crystal & case & theory & remark & initial-state O 1s core-level binding energy shift relative to the O average in the defect-free film [eV] & O 1s binding energy shift without final-state effects, relative to the same atom in the absence of the defect [eV] \\
\hline
a-InGaZnO$_{4}$ (cooling rate 270 K/ps) & O atom (neighbours Ga at 1.84 Å (which has 4 O), Zn at 1.94 Å (4 O), In at 2.06 Å (5 O); 2.64 Å from the defect) at an O vacancy holding one H (charge +1; as H on metal; the missing O was bonded to 1 In and 3 Zn; nearest metals Zn at 1.9 Å, Zn at 1.9 Å, Zn at 2.3 Å, In at 2.4 Å and Ga at 3.6 Å) & r2SCAN & not checked against measurements; a learned potential made the glass; without the cell's charged background, about 0.2 eV higher per unit of positive charge; with the core hole its sign may differ & 0.43 & 0.70 \\